VOCl, sulfur dopant on a chlorine site (S(Cl)) in a sheet, dopant: S, 25% by HSE -> net magnetic moment of the simulation cell (spin only) 7 Bohr magnetons, largest single-site spin moment (m_max) 1.844 Bohr magnetons
Ga3Al5N8 (P3m1), Si substituting for Ga (site 1 of 3), 16.7% Si by GGA-PBE (remark: doubtful) -> net magnetic moment of the simulation cell (spin only) 0.156 Bohr magnetons, largest single-site spin moment (m_max) 0.174 Bohr magnetons
In7GaN8 (P3m1), neutral vacant indium site (VIn) (site 5 of 7), 48-atom host supercell by PBE+D3 -> net magnetic moment of the simulation cell (spin only) 3.001 Bohr magnetons, largest single-site spin moment (m_max) 0.652 Bohr magnetons
ScGaN2 (R-3m), neutral Ga vacancy, under +1% of biaxial strain in the (0001) plane ({111} on the underlying cubic axes), 28-atom cell by GGA-PBE (remark: doubtful) -> net magnetic moment of the simulation cell (spin only) 0.481 Bohr magnetons, largest single-site spin moment (m_max) 0.049 Bohr magnetons
InAl3AsSb3 (R3m), Cd substituting for In, 1 in 4 by HSE (remark: doubtful) -> net magnetic moment of the simulation cell (spin only) 0.000 Bohr magnetons, largest single-site spin moment (m_max) 0.000 Bohr magnetons
Na3OCl (Pm-3m), sulfur dopant on a chlorine site (SCl), sublattice concentration 1/8 by PBE0 -> net magnetic moment of the simulation cell (spin only) 1 Bohr magnetons, largest single-site spin moment (m_max) 0.218 Bohr magnetons
Ca3PI3 (I4_132), selenium dopant on an iodine site (SeI), sublattice concentration 1/12 by LAK -> net magnetic moment of the simulation cell (spin only) 1 Bohr magnetons, largest single-site spin moment (m_max) 0.162 Bohr magnetons
CdAs2O6 (P-31m), neutral vacant arsenic site (VAs), 27-atom host supercell by GGA-PBEsol -> net magnetic moment of the simulation cell (spin only) 5 Bohr magnetons, largest single-site spin moment (m_max) 0.405 Bohr magnetons
Al6P2AsSb3 (Pmm2), neutral vacant antimony site (VSb) (site 3 of 3), 48-atom host supercell by PW91 (remark: doubtful: the moment doesn't fit the electron count, so bands are partly filled on this k-mesh) -> net magnetic moment of the simulation cell (spin only) 0.834 Bohr magnetons, largest single-site spin moment (m_max) 0.046 Bohr magnetons
WSTe (P-6m2), iodine dopant on a tellurium site (ITe), sublattice concentration 1/8 by PBE+D3(BJ) (remark: doubtful) -> net magnetic moment of the simulation cell (spin only) 0.255 Bohr magnetons, largest single-site spin moment (m_max) 0.056 Bohr magnetons
AlBNP (P-6m2), neutral vacant phosphorus site (VP), +1.5% biaxial epitaxial strain on (0001) (ordered-phase indexing), 48-atom simulation cell by PBE+D3(BJ) -> net magnetic moment of the simulation cell (spin only) 1 Bohr magnetons, largest single-site spin moment (m_max) 0.303 Bohr magnetons
CsRbB2C14 (Cm), neutral boron interstitial (B(i)), 36-atom host supercell by PW91 -> net magnetic moment of the simulation cell (spin only) 1 Bohr magnetons, largest single-site spin moment (m_max) 0.159 Bohr magnetons
rock-salt RbBr (Fm-3m), neutral Rb vacancy, 32-atom cell by r2SCANh (remark: doubtful) -> net magnetic moment of the simulation cell (spin only) 1 Bohr magnetons
HInO2 (Pmn21), neutral F interstitial, 32-atom cell by vdW-DF2 -> net magnetic moment of the simulation cell (spin only) 1 Bohr magnetons, largest single-site spin moment (m_max) 0.310 Bohr magnetons
RhF3 (R-3c), O substituting for F, 4.17% O by GGA-PBE -> net magnetic moment of the simulation cell (spin only) 1 Bohr magnetons, largest single-site spin moment (m_max) 0.358 Bohr magnetons
WSSe (P-6m2), neutral vacant tungsten site (VW) (next to 6 S), 24-atom host supercell by r²SCAN (remark: doubtful: the moment doesn't fit the electron count, so bands are partly filled on this k-mesh) -> net magnetic moment of the simulation cell (spin only) 1.44 Bohr magnetons, largest single-site spin moment (m_max) 0.112 Bohr magnetons
InOBr (Pmmn), sulfur dopant on a bromine site (SBr), dopant: S, 25% by DFT-LDA -> net magnetic moment of the simulation cell (spin only) 1 Bohr magnetons, largest single-site spin moment (m_max) 0.547 Bohr magnetons
half-Heusler YAuSn (F-43m), neutral yttrium-on-gold antisite defect (YAu), 24-atom host supercell by r²SCAN (remark: doubtful: the moment doesn't fit the electron count, so bands are partly filled on this k-mesh) -> net magnetic moment of the simulation cell (spin only) 1.332 Bohr magnetons, largest single-site spin moment (m_max) 0.346 Bohr magnetons
HfZr2GeO8 (Pm), gallium dopant on a zirconium site (GaZr) (site 1 of 2), sublattice concentration 1/4 by GGA-PBEsol -> net magnetic moment of the simulation cell (spin only) 1 Bohr magnetons, largest single-site spin moment (m_max) 0.258 Bohr magnetons
diamond cubic Si, neutral silicon vacancy (VSi), 54-atom host supercell by GGA-PBEsol (remark: doubtful) -> net magnetic moment of the simulation cell (spin only) 0.249 Bohr magnetons, largest single-site spin moment (m_max) 0.016 Bohr magnetons
2H-SiC (P6_3mc), phosphorus dopant on a carbon site (PC), sublattice concentration 1/24 by HSE (remark: doubtful) -> net magnetic moment of the simulation cell (spin only) 0.249 Bohr magnetons, largest single-site spin moment (m_max) 0.003 Bohr magnetons
InP (I-4m2), lead dopant on an indium site (PbIn), -0.5% biaxial strain in the (001) plane, 1/16 doping by PBE0 (remark: doubtful) -> net magnetic moment of the simulation cell (spin only) 1 Bohr magnetons
CsKPdBr4 (Pmmm), neutral vacant bromine site (VBr), 28-atom host supercell by r²SCAN -> net magnetic moment of the simulation cell (spin only) 1 Bohr magnetons, largest single-site spin moment (m_max) 0.614 Bohr magnetons
chalcopyrite CuGaS2 (I-42d), neutral H interstitial, 32-atom cell by GGA-PBEsol (remark: doubtful: the moment doesn't fit the electron count, so bands are partly filled on this k-mesh) -> net magnetic moment of the simulation cell (spin only) 0.778 Bohr magnetons, largest single-site spin moment (m_max) 0.144 Bohr magnetons